Simulation summary

Q: What does r2SCAN meta-GGA give for double perovskite Ba2YSbO6?
A: The volumetric mass density is 6.44 g cm⁻³ and the cohesive energy (E_coh) is 5.73 eV/atom.

Q: What does r2SCAN meta-GGA give for LaCuAs (P63/mmc)?
A: The volumetric mass density is 7.15 g cm⁻³, the ΔE vs. competing phases is 162 meV/atom, the cohesive energy (E_coh) is 4.63 eV/atom and the DOS(E_F) is 0.77 per eV per atom.

Q: What does r2SCAN meta-GGA give for KNpO4 (I4mm)?
A: The volumetric mass density is 4.77 g cm⁻³ and the cohesive energy (E_coh) is 5.32 eV/atom.

Q: What does r2SCAN meta-GGA give for lutetium scandium oxide (LuScO3) (R-3)?
A: The volumetric mass density is 7.06 g cm⁻³, the ΔE vs. competing phases is 47 meV/atom and the cohesive energy (E_coh) is 7.19 eV/atom.

Q: What does r2SCAN+rVV10 give for Hf3Ni3Sb4 (I-43d)?
A: The volumetric mass density is 10.88 g cm⁻³, the ΔE vs. competing phases is 26 meV/atom and the cohesive energy (E_coh) is 5.23 eV/atom.

Task: estimate the r2SCAN meta-GGA result for CoBeSi (P4/nmm).
Answer: volumetric mass density 4.85 g cm⁻³, ΔE vs. competing phases 150 meV/atom, cohesive energy (E_coh) 4.60 eV/atom and DOS(E_F) 0.31 per eV per atom

Q: What does r2SCAN+rVV10 give for rock-salt calcium monosulfide (Fm-3m)?
A: The volumetric mass density is 2.62 g cm⁻³, the ΔE vs. competing phases is -399 meV/atom and the cohesive energy (E_coh) is 5.13 eV/atom.
Measurements on CaS (Fm-3m) find a density of 2.56 g/cm³ (oldhamite) and a cohesive energy of 224.1 kcal/mol (experimental atomization energy per formula unit).

Q: What does DFT (PBE) give for μ-W6Co7?
A: The volumetric mass density is 15.11 g cm⁻³, the ΔE vs. competing phases is 17 meV/atom, the cohesive energy (E_coh) is 6.63 eV/atom and the DOS(E_F) is 0.83 per eV per atom.

Q: What does r2SCAN+U give for cobaltic fluoride (CoF3) (C2/m)?
A: The volumetric mass density is 3.79 g cm⁻³.
Experiment gives CoF3 (phase not stated) a density of 3.88 g/cm³ (hexagonal crystals).

Q: What does r2SCAN meta-GGA give for MgRh3B (Pm-3m)?
A: The volumetric mass density is 8.46 g cm⁻³ and the DOS(E_F) is 0.634 per eV per atom.

Q: What does r2SCAN+rVV10 give for LiLaZnAs2 (P3m1)?
A: The volumetric mass density is 5.47 g cm⁻³, the ΔE vs. competing phases is 19 meV/atom and the cohesive energy (E_coh) is 3.81 eV/atom.

Task: estimate the r2SCAN+rVV10 result for strontium dihydroxide (Sr(OH)2) (Imm2).
Answer: volumetric mass density 3.59 g cm⁻³, ΔE vs. competing phases 154 meV/atom and cohesive energy (E_coh) 4.32 eV/atom

Q: What does r2SCAN meta-GGA give for Zr4CoBe (I422)?
A: The volumetric mass density is 6.65 g cm⁻³, the ΔE vs. competing phases is 69 meV/atom, the cohesive energy (E_coh) is 5.30 eV/atom and the DOS(E_F) is 0.94 per eV per atom.

Task: estimate the r2SCAN+rVV10 result for Cs2AuTaS4 (C2).
Answer: volumetric mass density 5.09 g cm⁻³ and cohesive energy (E_coh) 4.44 eV/atom

Task: estimate the r2SCAN+rVV10 result for NbI2Br2 (Cm).
Answer: volumetric mass density 5.09 g cm⁻³ and cohesive energy (E_coh) 3.33 eV/atom

Task: estimate the r2SCAN+U result for MnS2O7 (C2).
Answer: volumetric mass density 2.95 g cm⁻³ and ΔE vs. competing phases -43 meV/atom